low-density amorphous InGaZnO4 (5.53 g/cm³), metal with a share of the trapped electrons at an O vacancy (charge 0); HSE06 on r2SCAN geometries (remark: such values missed their lab check, which had only other elements; a learned potential made the glass; some sites may ionize in a larger cell; some sites include a lasting rearrangement of the glass); mean absolute nuclear quadrupole coupling constant C_Q of indium-115 across 25 sites where that atom is indium: 288 MHz; ¹¹⁵In nuclear quadrupole coupling constant C_Q (absolute value, minimum over 25 indium sites): 101 MHz; ¹¹⁵In quadrupole coupling e²qQ/h (C_Q), largest magnitude among 25 sites occupied by In: 459 MHz; ¹¹⁵In C_Q magnitude std. dev. (1σ, 25 In sites): 89 MHz; mean magnitude of the ¹¹⁵In quadrupolar coupling constant C_Q over the 3 sites coordinated by 3 O: 313 MHz; mean magnitude of the ¹¹⁵In quadrupolar coupling constant C_Q over the 20 sites coordinated by 4 O: 287 MHz